Computed values

According to HSE06 hybrid DFT, a Ta interstitial defect (Taᵢ) in beta-trisilicon tetranitride (charge +2, spin 3/2, about S6 symmetry, nucleus: Si with 4 N at 1.73 to 1.74 Å, 5.76 Å from the atom with the most spin, mean of 6 alike) (remark: the isotropic part lacks core polarization) has a ²⁹Si principal hyperfine coupling constant (smallest in magnitude) of -0.20 MHz, an intermediate-magnitude principal value of the ²⁹Si hyperfine tensor of -0.24 MHz and a ²⁹Si principal hyperfine coupling constant of largest magnitude of -0.53 MHz. At the PBEsol ΔSCF on r2SCAN+rVV10 geometries level, a surface O atom (bonded to H and 5 Mg; donating 2 H bonds to O; 0.1 Å above the adsorbate-free surface's top heavy atom) beside reacted acetic acid (split into C2H3O2 (on Mg) and H (on O)) on clean MgO(100) (coverage = 0.71/nm2) (remark: other products may be lower) shows an O 1s binding energy (referenced to the vacuum level of the adsorbate-free surface, calibrated to one measured line) of 536.23 eV and an O 1s core-level shift with respect to the substrate line of 2.19 eV. According to scalar-relativistic r2SCAN, a two-atom system of uncharged Li and I in free space (lowest state identified, spin-unrestricted SCF) has a N↑ − N↓ at 0.4 Å separation of 0.00, a N↑ − N↓ at 0.45 Å separation of 0.00, a N↑ − N↓ at 0.5 Å separation of 0.00, a N↑ − N↓ at 0.6 Å separation of 0.00, a N↑ − N↓ at 0.7 Å separation of 0.00 and a N↑ − N↓ at 0.8 Å separation of 0.00. At the transition-state theory on r2SCAN+rVV10 level, the reaction O-H* + MoO2Cl2 → O-MoO2Cl* + HCl at a full inhibitor layer of pyridine (bound by pyridine → pyridine*; 2.1 per nm²) on amorphous SiO₂ surface bearing 4.1 OH groups per nm² (1.45 nm² supercell, gas pressure 10 Pa) (remark: not checked against measurements; one patch of a glass that a learned potential made; the slab has a lower form; with estimated vibrations) shows a common logarithm of the net per-site reaction rate in s⁻¹ at 250 °C, competition from other reactions ignored of 0.3, a common logarithm of the net per-site reaction rate in s⁻¹ at 400 °C, competition from other reactions ignored of 0.2 and a common logarithm of the net per-site reaction rate in s⁻¹ at 550 °C, competition from other reactions ignored of 0.2. According to PBEsol + Landauer transport, O at the Σ3 (111)[1-10] symmetric tilt grain boundary in bcc W (interstitial, 2.87 solute atoms per nm²) (remark: the same calculation in r2SCAN missed its lab check on pure metals' clean boundaries; the functionals differ widely on the added resistance; may not be converged) has an impurity-induced excess boundary resistance (resistance × area) of -0.23 fΩ m², an ASR (area-specific resistance) of 1.18 fΩ m², an average probability of electron reflection of 52.2 % and a Landauer–Büttiker conductance per unit area of 0.4439 ×10¹⁵ S/m². According to HSE06-D3(BJ) on r2SCAN+rVV10 geometries, monolayer GaS on a polar monolayer of α-In2Se3-type Ga2S3 (1×1 on 1×1 cells, the polar layer strained to fit, the polar layer's dipole away from GaS, which lies on its sixfold side) (remark: not checked against measurements) has an electrostatic potential step ΔV (upper minus lower vacuum) of -1.668 V. According to r2SCAN-D4//ωB97X-D3(BJ), the gas-phase dissociative ionization e⁻ + ZnH(SiMe3) → ZnH⁺ + SiMe3 + 2 e⁻ (remark: not checked against measurements) has a thermochemical threshold Eth(0 K) of 10.79 eV. According to r2SCAN+rVV10, one Br atom on free-standing monolayer h-BN with a four-atom hole (one N and its three neighbours) whose 6 rim atoms are replaced by O (at the TS for diffusion through the layer) has a sheet distortion energy ΔE_dist of 0.58 eV and a M_tot (spin) of 1 μ_B.